According to PET-MAD-S 1.6 (machine-learned potential), ordered Mg₀.₂₅Cd₀.₇₅ (No. 221) has a B_0 of 50 GPa. In experiments on Mg0.25Cd0.75 (P63/mmc), the bulk modulus is 40.1 GPa (Voigt average from measured stiffnesses).

At the DFT-PBEsol level, WZ gallium(III) arsenide shows a B_0 of 70 GPa. In experiments on GaAs (F-43m), the bulk modulus is 75.5 GPa (300 K, adiabatic).

According to PET-OMAD-S (machine-learned potential), Be₅Zr (No. 191) has a B_0 of 113 GPa.

According to PET-OMat-S (machine-learned potential), ordered Co₂Hf₀.₅Ti₀.₅Si₂ (No. 65) has a B_0 of 180 GPa.